[r2SCAN meta-GGA] Ca2CuAu intermetallic (Cmmm, orthorhombic): electronic density of states near the Fermi level (within about 0.4 eV) = 0.622 states/eV per atom, Voigt–Reuss–Hill shear modulus = 21.55 GPa, Hill-averaged Young's modulus = 56.23 GPa, Poisson's ratio (Hill) = 0.305, isotropic aggregate VP = 3.515 km/s, transverse wave speed cT in a polycrystalline solid = 1.863 km/s
[vdW-DF-cx] Al7P2As3Sb2 (R3m, rhombohedral), Si at the P position (site 2 of 2), 1 in 8 (remark: doubtful: it includes the strain energy of another functional's geometry): substitution energy E_sub = 1.58 eV
[DD-r²SCANH] BeCdZn2S4 (Cm), neutral Be vacancy (site 2 of 2), 32-atom cell: calculated widest band gap in the vicinity of the Fermi level = 2.142 eV, calculated E_gap (HOMO-LUMO) = 0.974 eV, total magnetic moment per cell = 1.996 μB, highest spin magnetic moment among all atomic sites = 0.401 μB
[r²SCAN+D3(BJ)-ATM+SOC] La2GaN3 (lanthanum gallium nitride) (C2/c, monoclinic), (001) slab, 5.9 Å film: calculated direct band gap = 1.770 eV
[r2SCAN meta-GGA] D022 vanadium trialuminide, Co at the Al position (site 2 of 2), 1 in 27: spin polarisation in the vicinity of the Fermi level = -37.55 %, total magnetic moment per cell = 4.295 μB, highest spin magnetic moment among all atomic sites = 1.324 μB
[DFT (PBEsol)] BaSrMgIn (F-43m), (110) surface, 5.8 Å film: surface energy γ = 0.50 J/m2
[rev-vdW-DF2] Hf4RhAu intermetallic (P4/mmm, tetragonal), neutral missing Rh atom, 24-atom cell: electronic density of states near the Fermi level (within about 0.4 eV) = 0.633 states/eV per atom
[EV93] Cs2Cd2OSe2 (C2/m, monoclinic): orientationally averaged effective hole mass (harmonic average) = 0.905 mₑ
[HSEsol] Nb4Au intermetallic (C2/m, monoclinic), (100) slab, 13.4 Å film: electronic density of states near the Fermi level (within about 0.2 eV) = 0.893 states/eV per atom
[r2SCAN meta-GGA] ScZrBi intermetallic (P4/nmm, tetragonal): enthalpy of formation = -0.60 eV/atom
[DFT (PBEsol)] Ba7Sr4Ca, (10-10) film, about 12 Å thick (on the ordered crystal's own axes), with Eu for the outermost Ba: magnetic moment per atom = 1.32 Bohr magnetons per atom
[HSEsol] Au3Zn intermetallic (P-6m2, hexagonal), (11-20) slab, 8.7 Å film: calculated electronic band gap = 0.00 eV
[PET-MAD-S 1.6 (machine-learned potential)] Zn4S2SeTe (P-4m2, tetragonal), neutral Se on the Te site, 32-atom cell, from the pure elements: defect formation enthalpy ΔHf = -0.72 eV
[DFT-LDA] IrCo6 intermetallic (P-6m2, hexagonal), Pd at the Co position (site 4 of 7), 8.33% Pd: electronic density of states near the Fermi level (within about 0.4 eV) = 1.101 states/eV per atom, spin polarisation in the vicinity of the Fermi level = -28.53 %, total magnetic moment per cell = 18.18 μB, highest spin magnetic moment among all atomic sites = 1.783 μB
[DFT (PBEsol)] MnFe4PtNi2 intermetallic (Cm, monoclinic), (010) slab, 5.4 Å film: calculated electronic band gap = 0.00 eV
[DFT (PBEsol)] CdTiTeO6 (P312, trigonal): electron band mass = 0.43 mₑ
[r2SCAN meta-GGA] Ca4Au5Si3 (calcium gold silicide) (Cm, monoclinic), neutral missing Au atom (site 3 of 5), 36-atom cell, from the pure elements: defect formation enthalpy ΔHf = 1.55 eV
[MS0] PdIn intermetallic (Pm-3m, cubic), Sb at the Pd position, 1 in 16 (remark: doubtful: it includes the strain energy of another functional's geometry): substitution energy E_sub = 2.79 eV
[BLYP] K4PdAs2 (potassium palladium arsenide) (R-3m, rhombohedral), (0001) slab, 9.2 Å film: WF = 1.64 eV
[HISS] Mg4Au3In (R-3m), (10-10) surface, 4.1 Å film: WF = 3.60 eV
[rVV10] Hf2Zr2S5Se3 (P3m1, trigonal), neutral Li interstitial defect, 36-atom cell, from the pure elements: defect formation enthalpy ΔHf = -1.58 eV
[HSE06 hybrid DFT] akimotoite (magnesium metasilicate), Ru at the Si position, 1 in 14 (remark: doubtful): calculated widest band gap in the vicinity of the Fermi level = 2.533 eV; vs experiment: undoped MgSiO3 (enstatite, Pbca): band gap = 8.8 eV (300 K, normal-incidence specular reflectance)
[r2SCAN meta-GGA] IrCo2 intermetallic (C2/m, monoclinic), (100) slab, 8.9 Å film: calculated electronic band gap = 0.00 eV
[DFT (PBEsol)] PtCu3Zn4 intermetallic (Pmma, orthorhombic), Al at the Zn position (site 2 of 2), 1 in 16: electronic density of states near the Fermi level (within about 0.4 eV) = 0.296 states/eV per atom